Calculated properties

Q: What does r²SCAN give for Al3As2BP2 in Cm?
A: The mean nearest-neighbour distance of As is 2.167 angstrom and the mean nearest-neighbour distance of P is 2.165 angstrom.

Q: What does HSE give for Al2As5BIn2 in Cm?
A: The mean nearest-neighbour distance of As is 2.269 angstrom.

Q: What does r²SCAN give for AsPPtRb4 in C2/m?
A: The mean nearest-neighbour distance of As is 2.357 angstrom and the mean nearest-neighbour distance of P is 2.221 angstrom.